First-principles data

Mo1 N4 Sr3 (Pbca, no. 61)
functional: r2SCAN meta-GGA
hole effective mass along the b axis: 5.1 m₀
hole effective mass along [001]: 8.2 m₀
hole eff. mass (a direction): 9.3 m₀

Rb2SrCd2Te4 (C2/m)
functional: r2SCAN+rVV10
effective hole mass along a direction tilted 3° from the c axis: 0.37 m₀
hole effective mass along the b axis: 1.6 m₀
hole eff. mass (3° from bc-plane normal): 5.7 m₀

B3 Br3 S3 (P21/c, no. 14)
functional: r2SCAN+rVV10
effective mass of holes at 8° to the a-axis: 1.4 m₀
m* of holes at 8° from the normal to (001): 3.8 m₀
hole effective mass along the b axis: 6.4 m₀

Ag2 Be2 F7 K1 (R32, no. 155)
functional: r2SCAN meta-GGA
in-plane (ab) hole effective mass: 22 m₀

Ruddlesden–Popper SrDy2Al2O7
functional: r2SCAN meta-GGA
in-plane (ab) hole effective mass: 2.4 m₀
hole effective mass along [001]: 0.88 m₀

C1 Cl2 Hg2 N2 (P21/c, no. 14)
functional: r2SCAN meta-GGA
hole mass along an axis tilted 15° from [10−1]: 1.1 m₀
hole effective mass along the b axis: 1.2 m₀
hole mass along an axis tilted 15° from [101]: 2.8 m₀

RbCeCl5 (C2/c)
functional: r2SCAN+rVV10
hole mass along an axis tilted 11° from [10−1]: 5.2 m₀
hole mass along an axis tilted 14° from [101]: 7.8 m₀
hole effective mass along the b axis: 16 m₀

C10H12BrNO3 (P21)
functional: r2SCAN+rVV10
m* of holes at 10° from the normal to (001): 7.2 m₀
hole effective mass along the b axis: 13 m₀
effective mass of holes at 10° to the a-axis: 22 m₀